DFT results

Crystal, Symmetry, Case, Theory, Remark, Result
C7H8N4Te, P21, -1% biaxial strain in the (010) plane, r2SCAN+D3(BJ), -, volume 10.9 Å3/atom
PbBi₂O₆, No. 162, constrained to the CaBi₂O₆ lattice, MACE-MPA-0 (machine-learned potential), -, B0 115 GPa
thortveitite-type indium pyrosilicate, -, -, HSE06@PBE, -, calculated band gap 4.65 eV
Fe₆PtPdNi₂, No. 99, -, PBEsol, -, DOS within ~0.2 eV of EF 0.802 states/eV per atom; spin polarization ratio near the Fermi energy -44.28 %; shear modulus (VRH average) 84.23 GPa; Young's modulus (Voigt–Reuss–Hill average) 222.1 GPa; C11 343.6 GPa; C12 98.69 GPa
Pb₃SeTe₂, No. 164, -, r2SCAN, -, volume 33.0 Å3/atom
BaAsBS₄, No. 12, -, PET-MAD-S 1.6+D3(BJ) (machine-learned potential), without LO-TO splitting, highest-frequency Γ mode without LO–TO splitting 956 1/cm
CdMg2S2Se, R3m, -, PET-OMAD-S (machine-learned potential), without LO-TO splitting, highest-frequency Γ mode without LO–TO splitting 330 1/cm
PbSnSe2, Amm2, -, rVV10, -, volume 29.0 Å3/atom
MnPdN₂, No. 122, -, WC, -, calculated band gap 0.00 eV
NaPbCoH₆, No. 216, -, PBEsol, -, volume 10.1 Å3/atom
Ti₆SiC₂, No. 174, -, r2SCAN+rVV10, doubtful: it includes the strain energy of another functional's geometry, heat of formation -0.59 eV per atom
La₂AlTe, No. 166, -, PBEsol, without LO-TO splitting, highest-frequency Γ mode without LO–TO splitting 245 1/cm
Ga₄Sb₃PS₄, No. 8, -, PBEsol, -, electron effective mass m* 0.38 m_e
LaAlGeN₂O₂, No. 156, -, PBEsol, -, volume 14.4 Å3/atom
Hf4InAl, Cmmm, -, PBEsol, -, heat of formation -0.20 eV per atom
TlRbLi₂TeSe, No. 6, biaxially strained by -1.5% in the (001) plane, r2SCAN, -, directionally averaged hole effective mass (harmonic mean) 0.597 m_e